{"compound": "SnPtS2Se2", "system": "2D form, in-plane ε_xx = ε_yy = +2.4%", "method": "DFT (PBE)", "nearest-neighbor distance averaged over all atoms [Å]": 2.508, "distance between the outermost atomic planes [Å]": 2.840, "smallest first-neighbour distance of selenium [Å]": 2.527, "maximum first-shell bond length around selenium [Å]": 2.741}
{"compound": "RuFe3Pb4", "space_group": "R3", "system": "using the RuFe3Sn4 cell parameters", "method": "DFT (PBEsol)", "nearest-neighbor distance averaged over all atoms [Å]": 2.615, "average distance from the Pb site to its 13 nearest neighbors [Å]": 2.896}
{"compound": "VWCr2N2", "space_group": "P4mm", "system": "on the lattice of NbWCr2N2", "method": "DFT (PBE)", "remark": "doubtful", "nearest-neighbor distance averaged over all atoms [Å]": 2.042, "average distance from the V site to its 5 nearest neighbors [Å]": 2.164}
{"compound": "antimony tritelluride (Sb2Te3)", "system": "2D form, in-plane ε_xx = ε_yy = +1.5%", "method": "DFT (PBEsol)", "nearest-neighbor distance averaged over all atoms [Å]": 3.027, "distance between the outermost atomic planes [Å]": 7.234, "smallest first-neighbour distance of antimony [Å]": 2.996, "maximum first-shell bond length around antimony [Å]": 3.150}
{"compound": "silver(I) sulfide (Ag2S)", "space_group": "Cmcm", "system": "(001) in-plane biaxial strain of -2.4%, no out-of-plane cell relaxation", "method": "DFT (PBEsol)", "nearest-neighbor distance averaged over all atoms [Å]": 2.411, "smallest first-neighbour distance of sulfur [Å]": 2.409, "maximum first-shell bond length around sulfur [Å]": 2.567}
{"compound": "KBa2Bi3O9", "space_group": "P-3m1", "system": "on the lattice of KBa2Nb3O9", "method": "DFT (PBEsol)", "nearest-neighbor distance averaged over all atoms [Å]": 2.181, "average distance from the Bi site to its 6 nearest neighbors [Å]": 2.023}
{"compound": "Ga3AlSb4", "space_group": "P3m1", "system": "shear strain of +1.5% between the [1-100] and [11-20] directions", "method": "DFT (r2SCAN)", "nearest-neighbor distance averaged over all atoms [Å]": 2.653, "smallest first-neighbour distance of aluminum [Å]": 2.657, "maximum first-shell bond length around aluminum [Å]": 2.686}
{"compound": "LaNiHgSi", "space_group": "Cmmm", "system": "using the LaNiZnSi cell parameters", "method": "DFT (PBE)", "nearest-neighbor distance averaged over all atoms [Å]": 2.511, "average distance from the Hg site to its 4 nearest neighbors [Å]": 2.576}
{"compound": "SnSiS2Se2", "system": "2D form, in-plane ε_xx = ε_yy = +2.4%", "method": "DFT (PBEsol)", "nearest-neighbor distance averaged over all atoms [Å]": 2.450, "distance between the outermost atomic planes [Å]": 2.885, "smallest first-neighbour distance of tin [Å]": 2.590, "maximum first-shell bond length around tin [Å]": 2.684}
{"compound": "lead zirconium oxide (PbZrO3)", "space_group": "P4mm", "method": "DFT (PBEsol)", "nearest-neighbor distance averaged over all atoms [Å]": 2.134, "a [Å]": 4.117, "cell parameter along the c axis [Å]": 4.254, "average distance from the Zr site to its 5 nearest neighbors [Å]": 2.063}
{"compound": "ZrPtSe3Te", "system": "2D form, in-plane ε_xx = ε_yy = -2%", "method": "DFT (PBEsol)", "nearest-neighbor distance averaged over all atoms [Å]": 2.563, "distance between the outermost atomic planes [Å]": 3.575, "smallest first-neighbour distance of platinum [Å]": 2.511, "maximum first-shell bond length around platinum [Å]": 2.673}
{"compound": "Mn2Co3Pt3", "space_group": "Pmm2", "system": "using the Mn2Co3Ni3 cell parameters", "method": "DFT (PBEsol)", "nearest-neighbor distance averaged over all atoms [Å]": 2.324, "average distance from the Pt site to its 12 nearest neighbors [Å]": 2.479}
{"compound": "TaNb3Bi4", "space_group": "Pmm2", "system": "+2% uniaxial strain along [001], other dimensions held", "method": "DFT (PBE)", "nearest-neighbor distance averaged over all atoms [Å]": 2.905, "smallest first-neighbour distance of bismuth [Å]": 2.902, "maximum first-shell bond length around bismuth [Å]": 2.913}
{"compound": "SrPt5", "space_group": "P6/mmm", "system": "using the CaPt5 cell parameters", "method": "DFT (PBEsol)", "nearest-neighbor distance averaged over all atoms [Å]": 2.731, "average distance from the Sr site to its 18 nearest neighbors [Å]": 3.318}
{"compound": "MoTaTe4", "space_group": "P-6m2", "system": "+2% biaxial strain in the (0001) plane, other dimensions held", "method": "rev-vdW-DF2", "nearest-neighbor distance averaged over all atoms [Å]": 2.784, "smallest first-neighbour distance of tellurium [Å]": 2.761, "maximum first-shell bond length around tellurium [Å]": 2.806}
{"compound": "CoPt3Si8", "space_group": "Cmmm", "system": "+3% strain along the [001] axis, no transverse cell relaxation", "method": "DFT (PBE)", "nearest-neighbor distance averaged over all atoms [Å]": 2.417, "smallest first-neighbour distance of silicon [Å]": 2.346, "maximum first-shell bond length around silicon [Å]": 3.009}
{"compound": "Si2O3H2", "space_group": "R-3", "system": "+2.4% strain along the [0001] axis, no transverse cell relaxation", "method": "r2SCAN+D3(BJ)", "nearest-neighbor distance averaged over all atoms [Å]": 1.527, "smallest first-neighbour distance of silicon [Å]": 1.453, "maximum first-shell bond length around silicon [Å]": 1.625}
{"compound": "pre-perovskite lead titanium oxide", "space_group": "I4/m", "system": "(110) in-plane biaxial strain of -2.25%, no out-of-plane cell relaxation", "method": "DFT (PBE)", "nearest-neighbor distance averaged over all atoms [Å]": 1.920, "smallest first-neighbour distance of titanium [Å]": 1.771, "maximum first-shell bond length around titanium [Å]": 1.930}
{"compound": "aluminium tantalate (AlTaO4)", "space_group": "Cmmm", "system": "(100) in-plane biaxial strain of +2%, no out-of-plane cell relaxation", "method": "DFT (PBE)", "nearest-neighbor distance averaged over all atoms [Å]": 1.988, "smallest first-neighbour distance of aluminum [Å]": 1.963, "maximum first-shell bond length around aluminum [Å]": 2.040}
{"compound": "Mo7RuN8", "space_group": "P-3m1", "system": "(0001) in-plane biaxial strain of -1.5%, no out-of-plane cell relaxation", "method": "DFT (PBEsol)", "nearest-neighbor distance averaged over all atoms [Å]": 2.118, "smallest first-neighbour distance of ruthenium [Å]": 2.182, "maximum first-shell bond length around ruthenium [Å]": 2.182}
{"compound": "germanium monoselenide (GeSe)", "system": "2D form, in-plane ε_xx = ε_yy = +0.75%", "method": "DFT (LDA)", "nearest-neighbor distance averaged over all atoms [Å]": 2.538, "distance between the outermost atomic planes [Å]": 2.830, "smallest first-neighbour distance of selenium [Å]": 2.538, "maximum first-shell bond length around selenium [Å]": 2.594}
{"compound": "CsAuSe", "space_group": "Cmcm", "system": "(001) in-plane biaxial strain of +2.25%, no out-of-plane cell relaxation", "method": "DFT (PBEsol)", "nearest-neighbor distance averaged over all atoms [Å]": 2.822, "smallest first-neighbour distance of selenium [Å]": 2.424, "maximum first-shell bond length around selenium [Å]": 2.424}
{"compound": "Ga2SbAs", "space_group": "P-4m2", "system": "(100) in-plane biaxial strain of +3%, no out-of-plane cell relaxation", "method": "DFT (LDA)", "nearest-neighbor distance averaged over all atoms [Å]": 2.561, "smallest first-neighbour distance of arsenic [Å]": 2.507, "maximum first-shell bond length around arsenic [Å]": 2.539}
{"compound": "Cu6STe5", "space_group": "Pmm2", "system": "+1.5% biaxial strain in the (001) plane, other dimensions held", "method": "PBE+D3(BJ)", "nearest-neighbor distance averaged over all atoms [Å]": 2.521, "smallest first-neighbour distance of copper [Å]": 2.278, "maximum first-shell bond length around copper [Å]": 2.703}